bare Ru(0001), reaction [C5H6O2]H* + Hf(NEtMe)4 → [C5H6O2]Hf(NEtMe)3* + HNEtMe (Hf(NEtMe)4 = tetrakis(ethylmethylamido)hafnium) at a full inhibitor layer of acetylacetone (enol) (bound by Hacac → C5H7O2* + ½ H2; 2.5 per nm²), 1.57 nm² cell, gas at 10 Pa / transition-state theory on optB88-vdW//r2SCAN+rVV10 (remark: not checked against measurements; the top may be a constrained point on the way into the layer; with estimated vibrations) / Arrhenius activation energy of the reaction from the adsorbed state (250 °C) 0.52 eV / log10 of the rate constant of the reaction from the adsorbed state in s⁻¹ (250 °C) 4.7 / log10 of the reverse rate constant in s⁻¹ (250 °C) 2.8 / log10 of the reaction probability per collision (250 °C) -3.2
HfO₂(1̄11) (monoclinic, hydroxylated, 2.3 terminal OH nm⁻² + 2.3 bridging OH nm⁻²), O atom (in C9H17HfN2O3; bonded to 2 O) of the adsorbed product of the step O-Hf(C5H5)(NMe2)2* + O3 → O-Hf(NMe2)2(C5H5O3)* (earlier: HfCp(NMe2)3 binds at O-H and loses NMe2 as HNMe2), θ = 0.76 nm⁻² / r2SCAN ΔSCF on r2SCAN+rVV10 geometries (remark: not checked against measurements; the product may have lower forms) / initial-state part of the O 1s shift (relative to O bonded to 2 O in gaseous O3) -5.20 eV
clean Pt(111) surface, inhibitor layer of 3-hexyne (bound by hexyne → C6H9* + ½ H2), 0.6 molecules per nm² in a 1.67 nm² surface cell / r2SCAN+rVV10 / fraction of the surface covered by the molecules' van der Waals spheres 0.21 / diameter of the widest opening 9.1 Å / mean height of the molecules' top atoms above the surface 4.6 Å
gaseous GaCl(OSiMe3), name: chloro(trimethylsiloxo)gallium / ωB97M-V//ωB97X-D3(BJ) (remark: not checked against measurements) / adiabatic ionization energy (the cation is rearranged) 5.98 eV
4H-SiC (space group P63mc), Ru on Si's site, on the 2b site with 4 C neighbours at a mean 1.89 Å, with the pure elements as reservoirs / rev-vdW-DF2 with HSE06 band edges (remark: not checked against measurements) / formation energy with Fermi level in mid gap 4.09 eV / most stable charge with Fermi level in mid gap 0.00 e
Co (space group Fm-3m), N trapped at a vacancy, ferromagnetic, N next to 5 Co, including the vacancy's formation, N taken from N2 gas / r2SCAN on rescaled RPBE geometries (remark: not checked against measurements; this functional tends to overestimate metals' moments) / solution energy (without zero-point energy) 2.23 eV / solution energy (with zero-point energy from RPBE) 2.25 eV
gas-phase SiCl₃⁺ formation via e⁻ + Hf(SiCl₃)Cl₃ → HfCl₃ + SiCl₃⁺ + 2e⁻ / B2GP-PLYP-D3(BJ)//ωB97X-D3(BJ) (remark: not checked against measurements) / thermochemical threshold energy at 0 K 10.71 eV
SiBrCl₃* dissociation into SiCl₃* and Br* on the Si-terminated C49-TiSi₂(021) surface (a < c < b) / harmonic transition-state theory on RPBE//rev-vdW-DF2 (remark: the saddle is mainly another motion than the bond's breaking) / log10 of the backward rate constant in s⁻¹ (300 °C, per site at unit coverages) -2.6 / log10 of the reaction probability per collision from the gas (300 °C) -14.8
polar orthorhombic (Pca21) Hf₀.₅Zr₀.₅O₂ with Ti on 25% of the cation sites, mechanically free, single Hf₁₂Zr₁₂Ti₈O₆₄ SQS, monodomain, long axis as 1, polarization as 3, sign of P taken from the fluorite reference / r2SCAN+rVV10 (remark: not checked against measurements) / elastic constant C44 81 GPa / elastic constant C55 58 GPa / elastic constant C66 111 GPa
inward transport of nitrogen atoms at the (111)-oriented copper surface, N areal density 2.0 nm⁻², from the energetically preferred site in the top 2.15 Å to that 2.15–4.3 Å below the surface / r2SCAN+rVV10 + harmonic transition-state theory on rescaled rev-vdW-DF2 geometries and vibrations / log10 of the rate constant in s⁻¹ (200 °C) -7.4 / log10 of the rate constant in s⁻¹ (300 °C) -3.9 / log10 of the rate constant in s⁻¹ (400 °C) -1.4
amorphous Al2O3 between Mo(110) electrodes with 6.2 more O per nm², model's 15 O atoms bonded to three Mo and one Al in the amorphous Al2O3 in a stack / PBEsol on r2SCAN geometries (remark: atoms' shifts narrowly missed their lab check; one small model of the interface; the stack has a lower, rebuilt form; the shift's zero is unsure by a few tenths of an eV) / mean initial-state O 1s binding-energy shift (relative to the mean line 3 to 5.5 Å from the metal in the amorphous Al2O3) 0.78 eV / lowest initial-state O 1s binding-energy shift (relative to the mean line 3 to 5.5 Å from the metal in the amorphous Al2O3) 0.60 eV / highest initial-state O 1s binding-energy shift (relative to the mean line 3 to 5.5 Å from the metal in the amorphous Al2O3) 1.09 eV
LuPd₂Si₂ (space group I4/mmm, no. 139) / RPBE (remark: not checked against measurements) / ballistic conductance per area (across the (001) plane) 0.814 ×10¹⁵ S/m² / ballistic conductance per area (across the (100) plane) 0.568 ×10¹⁵ S/m² / ballistic conductance per area (across the (110) plane) 0.544 ×10¹⁵ S/m² / ballistic conductance per area (across the (101) plane) 0.621 ×10¹⁵ S/m² / ballistic conductance per area (across the (111) plane) 0.569 ×10¹⁵ S/m² / ballistic conductance per area (mean over all planes) 0.663 ×10¹⁵ S/m²
amorphous oxide with a metal composition of In:Ga:Zn = 2:1:2, O atom (bonded to 2 In, 1 Ga and 1 Zn at 1.91 to 2.25 Å), pristine, quenched model 3 / HSE06 on r2SCAN geometries (remark: such values missed their lab check; a learned potential made the glass) / quadrupole coupling C_Q of ¹⁷O 2.00 MHz
oxygen vacancy near the Si₄O₅N₂/Si(001) interface, 1.9 Å into the amorphous Si4O5N2 from interface 1, total charge 0, reaction: among the atoms of Si-Si + H2O, a step that breaks Si-Si and O-H and forms Si-H and Si-H / DFT-r2SCAN (remark: one path at one site in one model; a more direct path may be much lower; not checked against measurements) / energy of the transition state relative to the neutral site alone and H2O in the gas 1.42 eV
the Σ11 (554)/(-1-18)[1-10] asymmetric tilt grain boundary in bcc Ta / DFT-PBEsol (remark: not checked against measurements; may depend on the cell's size) / work of separation 4.40 J/m²
wurtzite ZnO (space group P63mc), Al on Zn's site next to Na on Zn's site, charge 0, atom: Na with 4 O at 2.16 to 2.23 Å, part of the defect / DFT-r2SCAN / Bader charge of Na (ground state) 0.84 e